First-principles data

[ωB97M-V with measured sublimation enthalpies and rev-vdW-DF2's formation energy of the solid] reaction TaCl5(g) + 2 SiCl4(g) + 13/2 H2(g) → TaSi2(s) + 13 HCl(g) (remark: this method missed its lab check): reaction enthalpy at 298 K = 7.91 eV